Task: estimate the transition-state theory on rev-vdW-DF2//r²SCAN+rVV10 result for the reaction Ru(chd)(CO)3 → Ru(chd)(CO)2* + CO* (Ru(chd)(CO)3 = tricarbonyl(1,3-cyclohexadiene)ruthenium) at a full inhibitor layer of aniline (bound by aniline → C6H6N* + ½ H2; 4.5 per nm²), less one molecule per cell, on clean (100) surface of TiN (A = 1.78 nm², P = 10 Pa) (remark: not checked against measurements; a higher saddle may lie on the way; no saddle was found; the products lie above the transition state; with estimated vibrations).
Answer: log10 of the forward rate per site in s⁻¹ at 250 °C, ignoring the reverse reaction -6.0

Task: estimate the transition-state theory on r²SCAN+rVV10 result for the reaction HfCl4 → HfCl3* + Cl* at a full inhibitor layer of 1,3-dimethylimidazol-2-ylidene (bound by IMe + H* → C5H9N2*; 0.8 per nm²) on amorphous HfO2 surface bearing 6.7 OH groups per nm² (A = 1.19 nm², P = 10 Pa) (remark: not checked against measurements; from a constrained structure, not a true saddle; no saddle was found; one patch of a glass that a learned potential made; with estimated vibrations).
Answer: log10 of the forward rate per site in s⁻¹ at 250 °C, ignoring the reverse reaction 4.1